First-principles data

Q: What does r²SCAN shifted to the HSE06 gap give for orthorhombic Ba₅PuN₄F₂ in Amm2?
A: The a-axis refractive index at 589 nm is 2.74, the refractive index for 589 nm light polarised parallel to the b-axis is 2.58 and the real part of the refractive index for E ∥ c at 589 nm is 2.63.